Calculated properties

formula	case	theory	remark	result
product complex of the gas-phase ligand exchange Rh(acac)3 + AlH3 → RhH(acac)2 + AlH2(acac)	singlet; acac: acetylacetonate	ωB97X-D3(BJ)	-	Al–O distance (bond formed in the reaction) 1.83 Å; Mayer bond order of the new Al–O bond made by the reaction 1.41
a single S adatom on Mo(110)	-	transition-state theory on r²SCAN+rVV10	this method missed its lab check on barriers	hop frequency per pathway in the easiest direction at 25 °C 1.6 s⁻¹; hop frequency per pathway in the easiest direction at 100 °C 440 s⁻¹; hop frequency per pathway in the easiest direction at 250 °C 260000 s⁻¹; hop frequency per pathway in the easiest direction at 400 °C 8.9e+06 s⁻¹